Computed values

[rev-vdW-DF2//r2SCAN+rVV10] 4H-SiC(000-1) with single-bilayer steps and hydrogen passivation everywhere but the reaction site, reaction CH3* → CH2* + H* (decomposition of an adsorbed fragment; the group's H moves to a surface Si atom that is two bonds from its site) at two neighbouring atoms of a step's edge (Si-CH3 and bare Si), lateral cell area of 2.62 nm² (remark: r2SCAN+rVV10 missed its lab check on barriers): activation energy = 1.34 eV, activation energy for the back reaction = 0.76 eV
[RPBE//r2SCAN+rVV10] fluorinated α-Al2O3(0001), with 15.3 F per nm², ligand transfer F* + AlCl(CH3)2 → Cl* + AlF(CH3)2, which hands Cl to a top Al atom (originally bonded to 3 O and 3 F), 1.37 nm² cell (remark: r2SCAN+rVV10 missed its lab check on barriers; a surface atom is also pulled from its site; the product has a lower form): Ea,overall (largest rise from any state to a later one, incl. desorption) = 1.75 eV
[transition-state theory on optB88-vdW//r2SCAN+rVV10] bare C54-phase TiSi2(001), reaction [C6H6N]* + HfCl4 → Cl* + [C6H6N]HfCl3 at a full inhibitor layer of aniline (bound by aniline → C6H6N* + H*; 4.5 per nm²), 1.57 nm² surface unit cell, gas-phase pressure of 10 Pa (remark: not checked against measurements; from a constrained structure, not a true saddle; the slab has a lower form; with estimated vibrations): Arrhenius activation energy of the reaction from the adsorbed state at 250 °C = 1.69 eV, log10(k/s⁻¹) from the adsorbed state at 250 °C = -3.1, log10 of the reaction probability per impingement at T = 250 °C = -17.1
[rev-vdW-DF2] *PF2 → *PF + *F over Ir(111) (remark: not checked against measurements): ΔE_rxn (species adsorbed separately) = 0.57 eV
[CCSD(T)//ωB97X-D3(BJ)] reaction SiHClBr(g) → SiClBr(g) + H(g) (remark: not checked against measurements): BDE at 0 K = 2.00 eV
[BEEF-vdW on rescaled rev-vdW-DF2 geometries] interstitial N in the subsurface of Ni/Si-terminated NiSi(111), axes b < a < c, the most weakly bound atom of an adsorbed layer of 10.4 N atoms/nm² (8 per cell), with the others left on the surface, most stable site up to 2.15 Å deep (remark: the same calculation in rev-vdW-DF2 missed its lab check on pure metals; a whole plane shifted sideways, so it may depend on the slab's size; metastable, as a structure with a displaced host atom lies lower): relative energy vs. surface N = 0.46 eV
[r2SCAN+rVV10 with HSE06 band edges] h-boron nitride [P6_3/mmc, #194], boron-site molybdenum (Mo_B) (remark: less sure for a partly filled d or f shell; an unsure finite-size correction; the host's gap may be too narrow): double donor level (2+/+) above Ev = 0.60 eV, double donor level (2+/+) below Ec = 4.92 eV
[r2SCAN+rVV10] one Pd atom on suspended single-layer 1H-MoTe2 with one O substituting for Te on the upper side, relaxed adsorption configuration, approached from below: electrons lost by Pd according to Bader charge analysis = -0.18 e, Hirshfeld-partitioned spin magnetization on Pd = 0.00 μB, spin moment of the whole cell (N↑ − N↓) = 0 μB, shortest Pd–Te interatomic distance = 2.53 angstrom, shortest Pd–Mo interatomic distance = 3.01 angstrom